DFT results

trigonal SrMg₂N₂ (P3̄m1, no. 164), under biaxial strain of -2.4% in the (0001) plane / PBE0 / calculated band gap 3.53 eV